First-principles data

Formula & Space group & Functional & Mean distance from Si to its 4 nearest neighbours [Å] \\
\hline
ordered MgSi$_{0.25}$Ge$_{0.75}$N$_{2}$ & P1 & DFT (PBEsol) & 1.762 \\